{"compound": "low-cristobalite SiO₂(101) (single-silanol coverage: 4.9 nm⁻²)", "system": "band of the O-H stretch of hydrogen-bonded OH bonded to Si (the higher in wavenumber of 2 such; one mode per cell) at the reacting site before the step O-Hf(C5H5)(NMe2)2* → O-HfH(C5H5)(NMe2)* + MeN=CH2 (earlier: HfCp(NMe2)3 binds at O-H and loses NMe2 as HNMe2), 1.6 nm² cell", "method": "PBEsol", "remark": "not checked against measurements", "infrared intensity (per cell, field normal to the surface) [km/mol]": 22}
{"compound": "(110)-oriented silicon with hydrogen surface termination outside the reaction site", "system": "band of the umbrella of SiH3 bonded to Ge (one mode per cell) at the reacting site before the step SiH3* → SiH* + H2(g) (at two bonded surface atoms (Ge-SiH3 and Ge-H)), 1.3 nm² cell", "method": "rev-vdW-DF2", "remark": "not checked against measurements", "infrared intensity (per cell, field normal to the surface) [km/mol]": 110}